DFT results

TlMgCsCl6 [#149] by DFT (PBEsol) -> lowest q = 0 optical phonon frequency ν_opt (minus sign if imaginary) 44.97 1/cm
ordered GaSe0.75S0.25 [#26] by rVV10 -> lowest q = 0 optical phonon frequency ν_opt (minus sign if imaginary) 18.23 1/cm